Calculated properties

At the HSE06 level, Ti on Mg's site in MgAl2O4 spinel (space group Fd-3m) shows a nearest-neighbour Ti–O distance, charge state +2 of 1.81 Å, a titanium displacement from the lattice site in the +2 charge state of 0.00 Å, a nearest-neighbour Ti–O distance, charge state +1 of 1.92 Å, a titanium displacement from the lattice site in the +1 charge state of 0.00 Å, a nearest-neighbour Ti–O distance, charge state 0 of 2.02 Å and a titanium displacement from the lattice site in the 0 charge state of 0.00 Å.